Simulation summary

## Ti5CoSb2 [I4/mcm], -3% biaxial strain in the (100) plane
DFT-PBE results
average DOS within approximately ±0.4 eV of the Fermi level: 1.219 states/eV per atom
strain energy: 21.06 meV atom⁻¹
average in-plane stress (tensile positive): -6.840 GPa

## C8 Nb1 Si7 [Cm, #8]
SevenNet-0 (machine-learned potential) results
atomic volume: 10.9 Å³/atom